Simulation summary

Within r2SCAN meta-GGA, a (10-17)-oriented surface of silver indium sulfide [R-3m] (remark: perhaps lowered by a distortion) is found to have a specific surface energy of 0.4 J m⁻².
Within r2SCAN meta-GGA, a (011)-oriented surface of Al₃Si₂ [Pmma] is found to have a specific surface energy of 1.1 J m⁻².
Within r²SCAN+rVV10, a (111)-oriented surface of half-Heusler HfOsTe is found to have a specific surface energy of 1.7 J m⁻².
A (111)-oriented surface of MgPt₅Si [P4/mmm] was studied in r2SCAN meta-GGA, where its specific surface energy equals 1.8 J m⁻².
A (10-10)-oriented surface of BaSr₃In₆Ga₂Ge₁₅ [R3] was studied in r2SCAN meta-GGA (remark: perhaps lowered by a distortion), where its specific surface energy equals 0.7 J m⁻².
Within r2SCAN meta-GGA, a (100)-oriented surface of Lu₅Zr₂TiN₈ [C2/m] is found to have a specific surface energy of 1.4 J m⁻².
Within r2SCAN meta-GGA, the (10-12) surface of Li2Ti4O9 [P3c1] is found to have a specific surface energy of 1.1 J m⁻².
The (310) surface of Tl2ZnSiTe4 [I-42m] was studied in r2SCAN meta-GGA, where its specific surface energy equals 0.2 J m⁻².
A (01-12)-oriented surface of BaMg₂Bi₂ [P-3m1] was studied in r2SCAN meta-GGA, where its specific surface energy equals 0.5 J m⁻².
A (20-21)-oriented surface of Ti₃Ru₃AsP₂ [P-6] was studied in r²SCAN+rVV10, where its specific surface energy equals 2.0 J m⁻².
A (0001)-oriented surface of Au₃Sn₂Sb [P6₃/mmc] was studied in r²SCAN+rVV10, where its specific surface energy equals 0.6 J m⁻².
A (10-10)-oriented surface of zinc oxide was studied in r2SCAN meta-GGA, where its specific surface energy equals 1.1 J m⁻².
A (100)-oriented surface of Zr₄TiSnO₁₂ [P2₁] was studied in r2SCAN meta-GGA, where its specific surface energy equals 1.4 J m⁻².
A (211)-oriented surface of Nb₂RhB₂ [P4/mnc] was studied in r2SCAN meta-GGA, where its specific surface energy equals 2.9 J m⁻².
Within r2SCAN meta-GGA, a (001)-oriented surface of Cu₂ZnSiSe₃S [Cm] is found to have a specific surface energy of 0.4 J m⁻².
A (10-10)-oriented surface of ZrNbN₂ [P6₃/mmc] was studied in r2SCAN meta-GGA, where its specific surface energy equals 1.9 J m⁻².
A (10-11)-oriented surface of LiMnAlF₆ [P321] was studied in r²SCAN+U (remark: may be polar), where its specific surface energy equals 0.8 J m⁻².
The (100) surface of FeCo3Be4 [Im-3m] was studied in r2SCAN meta-GGA, where its specific surface energy equals 2.2 J m⁻².
The (5-4-13) surface of Fe8Sn [R-3] was studied in r2SCAN meta-GGA, where its specific surface energy equals 2.2 J m⁻².
Within r²SCAN+rVV10, a (010)-oriented surface of Hf₄Zr₆Ir₉AuGe₂Sb₈ [Cm] is found to have a specific surface energy of 1.9 J m⁻².
A (01-15)-oriented surface of CuPt-ordered GaAs₀.₅P₀.₅ was studied in r²SCAN+rVV10 (remark: may be polar), where its specific surface energy equals 1.2 J m⁻².
The (110) surface of Cu2In3Sn [Fmm2] was studied in DFT (PBEsol), where its specific surface energy equals 0.7 J m⁻².
Within r2SCAN meta-GGA, a (101)-oriented surface of chalcopyrite cadmium silicon arsenide is found to have a specific surface energy of 0.8 J m⁻².
A (110)-oriented surface of trifluorosulfonium tetrafluoroborate [P-4] was studied in r²SCAN+rVV10, where its specific surface energy equals 0.1 J m⁻².
A (210)-oriented surface of Hf₂Ni [Fd-3m] (spin-restricted) was studied in r2SCAN meta-GGA, where its specific surface energy equals 2.2 J m⁻².
The (100) surface of YCoC2 [Amm2] (no spin) was studied in r2SCAN meta-GGA, where its specific surface energy equals 2.0 J m⁻².
The (101) surface of ZnAl2SiN4 [P-42m] was studied in r2SCAN meta-GGA, where its specific surface energy equals 2.6 J m⁻².
A (110)-oriented surface of Mg₂BeSi₃P₆ [I-42d] was studied in r2SCAN meta-GGA, where its specific surface energy equals 0.9 J m⁻².
A (11-2)-oriented surface of Zn₂HfTiN₄ [Pc] was studied in r2SCAN meta-GGA, where its specific surface energy equals 1.9 J m⁻².
Within r²SCAN+U, a (22-1)-oriented surface of Pb₂Ni₃O₈ [C2/m] (spin-restricted) is found to have a specific surface energy of 0.9 J m⁻².
The (103) surface of PbSn2Po3 [I4/mmm] was studied in r²SCAN+rVV10, where its specific surface energy equals 0.4 J m⁻².
The (213) surface of GeO2 [I41/amd] was studied in DFT (PBEsol), where its specific surface energy equals 1.0 J m⁻².